Calculated properties

Q: What does vdW-DF-C09 give for Sn₂GeSiO₈ (Pmmm, no. 47) (+1.6% strain applied along the [100] axis)?
A: The electron band mass is 0.18 m₀.

Q: What does LDA give for CdMnSeTe (Cm, no. 8) (+1.5% strain along [100], no Poisson relaxation)?
A: The net magnetization is 0.00 μB/atom.

Q: What does PBE give for Fe₂PtNi (P2/m, no. 10)?
A: The lowest Γ-point phonon frequency excluding acoustic modes (imaginary reported as negative) is 93.74 cm^-1.

Q: What does HSE06 give for rutile HfO₂ (-1% strain applied along the [100] axis)?
A: The calculated band gap is 5.69 eV.
Measurements on HfO2 (phase not stated) find a band gap of 6.0 eV (gate dielectric).

Task: estimate the TPSS result for AuIn₂Sn₂Sb (R3m, no. 160) (ε_biax = +1.2% in the (0001) plane).
Answer: mean density of states in a window of roughly ±0.2 eV centred on EF 0.429 states/eV per atom

Task: estimate the PBEsol result for Ca₃BiPO₈ (R3m, no. 160).
Answer: mean atomic volume 13.6 Å^3/atom

Task: estimate the PBE+D3(BJ) result for ZrSe₂ (P6₃/mmc, no. 194) (remark: doubtful).
Answer: mean density of states in a window of roughly ±0.2 eV centred on EF 0.223 states/eV per atom

Q: What does LDA give for Co4NiRuCu2 (P2/m)?
A: The mean density of states in a window of roughly ±0.2 eV centred on EF is 1.439 states/eV per atom, the near-EF spin polarization is -34.71 % and the max. atomic spin moment ms is 1.387 μ_B.

Task: estimate the PBE result for CsTlTiCl₆ (P3m1, no. 156).
Answer: G_Hill 2.87 GPa, aggregate Young's modulus Y (VRH) 7.62 GPa, C11 22.43 GPa, C12 10.54 GPa and C13 3.66 GPa

Task: estimate the PET-OMat-S (machine-learned potential) result for ScGaAl₂N₄ (P4̄2m, no. 111) (remark: without LO-TO splitting).
Answer: ω_max(Γ) 685 cm^-1

Q: What does PBEsol give for a freestanding sheet of ordered WS₁.₅Se₀.₅?
A: The unit-cell edge length a is 3.176 Å, the unit-cell parameter b is 5.496 Å, the mean nearest-neighbor separation is 2.418 Å, the thickness d from the bottommost to the topmost atom is 3.290 Å, the shortest center-to-vertex distance in the W coordination polyhedron is 2.393 Å and the first-shell W bond distance (max.) is 2.524 Å.

Q: What does PBE give for ordered Sn₀.₅Si₀.₅O₂ (C222₁, no. 20) (+2.4% strain applied along the [100] axis)?
A: The static dielectric constant κ is 5.3.

Q: What does LDA give for SbAs7 (Pm) (remark: doubtful)?
A: The mean density of states in a window of roughly ±0.2 eV centred on EF is 0.104 states/eV per atom.

Task: estimate the MACE-MPA-0 (machine-learned potential) result for NbTi₂Si₆ (C222, no. 21).
Answer: lowest Γ-point phonon frequency excluding acoustic modes (imaginary reported as negative) 164.2 cm^-1

Q: What does SevenNet-0 (machine-learned potential) give for ScGa₂AlN₄ (P4̄2m, no. 111) (at 16 GPa)?
A: The mean atomic volume is 11.2 Å^3/atom.

Task: estimate the GFN1-xTB (tight binding) result for W₃MoS₂Se₆ (P3m1, no. 156) (-3% strain applied along the [11̄00] axis).
Answer: mean atomic volume 18.1 Å^3/atom